DFT results

crystal; case; method; result
homogeneous gas reaction Al(C2H5)3 + H → Al(CH3CH)(C2H5)2 + H2 (abstraction by H); -; ωB97X-D3(BJ); "length of the reacting C–H bond in the first reactant 1.11 Å; Mayer bond order in reactant 1 of the C–H bond involved in the reaction 0.90; first reactant's Hirshfeld charge on aluminum 0.57 e; partial charge on the reacting carbon atom of the first reactant (Hirshfeld) -0.26 e"
reactant complex of the gas-phase abstraction Ru(C2H5)Cp(CO)2 + F → Ru(CH3CH)Cp(CO)2 + HF; doublet; ωB97X-D3(BJ); "C–H distance (bond broken in the reaction) 1.10 Å; Mayer bond order of the C–H bond broken in the reaction 0.91; F-H bond distance (bond that forms during the reaction) 2.23 Å; Mayer bond index of the F-H bond that the reaction creates 0.00"
the gas-phase abstraction Cu(iPr-amd) + O → Cu(CH3CH(CH3)NC(CH2)NCH(CH3)CH3) + OH; iPr-amd: N,N'-diisopropylacetamidinate; ωB97X-D3(BJ); "length of the reacting C–H bond in the first reactant 1.10 Å; Mayer bond order in reactant 1 of the C–H bond involved in the reaction 0.94; first reactant's Hirshfeld charge on copper 0.36 e; partial charge on the reacting carbon atom of the first reactant (Hirshfeld) -0.11 e"
product complex of the gas-phase abstraction Pt(MeCp)(CH3)3 + O → Pt(cyclo[C(CH2)CHCHCHCH])(CH3)3 + OH; triplet; ωB97X-D3(BJ); "C–H distance (bond broken in the reaction) 3.29 Å; Mayer bond order of the C–H bond broken in the reaction 0.00; O-H bond distance (bond that forms during the reaction) 0.98 Å; Mayer bond index of the O-H bond that the reaction creates 0.95"
the transition state of the gas-phase abstraction Ru(cymene)(tmm) + CH3 → Ru(cyclo[C(CH(CH2)(CH3))CHCHC(CH3)CHCH])(tmm) + CH4; "doublet path; cymene: p-cymene, tmm: trimethylenemethane"; ωB97X-D3(BJ); "d(C–H) of the breaking bond 1.32 Å; C-H Mayer bond order (breaking bond) 0.53; incipient C–H bond distance 1.37 Å; Mayer's bond order for the nascent carbon-hydrogen bond 0.54"
transition state of the gas-phase abstraction Rh(EtCp)(CO)2 + H → Rh(cyclo[C(CHCH3)CHCHCHCH])(CO)2 + H2; doublet path; ωB97X-D3(BJ); "d(C–H) of the breaking bond 1.27 Å; C-H Mayer bond order (breaking bond) 0.56; H–H distance of the bond being formed 1.01 Å; MBO of the forming H–H bond 0.42"
the reactant complex of the gas-phase abstraction Ni(Me-amd)2 + OH → Ni(CH3NC(CH3)NCH2)(Me-amd) + H2O; "doublet; Me-amd: N,N'-dimethylacetamidinate"; ωB97X-D3(BJ); "C–H distance (bond broken in the reaction) 1.10 Å; Mayer bond order of the C–H bond broken in the reaction 0.95; O-H bond distance (bond that forms during the reaction) 2.56 Å; Mayer bond index of the O-H bond that the reaction creates 0.00"
the reactant complex of the gas-phase abstraction Cu(P(CH3)3)(acac) + Cl → Cu(CH3C(O)CHC(CH2)O)(P(CH3)3) + HCl; "doublet; acac: acetylacetonate"; ωB97X-D3(BJ); "C–H distance (bond broken in the reaction) 1.10 Å; Mayer bond order of the C–H bond broken in the reaction 0.95; Cl-H bond distance (bond that forms during the reaction) 5.12 Å; Mayer bond index of the Cl-H bond that the reaction creates 0.00"
the reactant complex of the gas-phase abstraction Rh(C2H4)2(acac) + Cl → Rh(CH3C(O)CHC(CH2)O)(C2H4)2 + HCl; "doublet; acac: acetylacetonate"; ωB97X-D3(BJ); "C–H distance (bond broken in the reaction) 1.10 Å; Mayer bond order of the C–H bond broken in the reaction 0.95; Cl-H bond distance (bond that forms during the reaction) 4.32 Å; Mayer bond index of the Cl-H bond that the reaction creates 0.00"
the product complex of the gas-phase abstraction Al(CH3)3 + NH2 → Al(CH2)(CH3)2 + NH3; doublet; ωB97X-D3(BJ); "C–H distance (bond broken in the reaction) 3.27 Å; Mayer bond order of the C–H bond broken in the reaction 0.00; N-H bond distance (bond that forms during the reaction) 1.02 Å; Mayer bond index of the N-H bond that the reaction creates 0.96"
the gas-phase abstraction Ru(cymene)(chd) + OH → Ru(cyclo[CH2CHCHCHCHCH])(cymene) + H2O; chd: 1,3-cyclohexadiene, cymene: p-cymene; ωB97X-D3(BJ); "length of the reacting C–H bond in the first reactant 1.11 Å; Mayer bond order in reactant 1 of the C–H bond involved in the reaction 0.93; first reactant's Hirshfeld charge on ruthenium 0.32 e; partial charge on the reacting carbon atom of the first reactant (Hirshfeld) -0.08 e"